[r²SCAN] TaAl3 [I4/mmm], D022 structure, in uniaxial strain normal to (001), lateral lattice held (remark: past the first instability in r2SCAN): Ta-Al bond length (most elongated bond of this type) under a tensile strain of 18% = 3.155 Å, Ta-Al bond length (most elongated bond of this type) under a tensile strain of 21% = 3.206 Å, Ta-Al bond length (most elongated bond of this type) under a tensile strain of 24% = 3.257 Å, Ta-Al bond length (most elongated bond of this type) under a tensile strain of 27% = 3.309 Å, Ta-Al bond length (most elongated bond of this type) under a tensile strain of 30% = 3.361 Å